DFT results

K2NaOF [No. 129] / an optimally tuned hybrid / calculated energy gap: 5.05 eV
K2NaCoI6 (potassium sodium cobalt iodide) [No. 225], NSP calculation / r2SCAN / calculated energy gap: 0.51 eV
VFeSb [F-43m] / r2SCAN / calculated energy gap: 0.00 eV
K-Ca-Bi compound KCaBi [No. 129] / HSE06 / calculated energy gap: 1.40 eV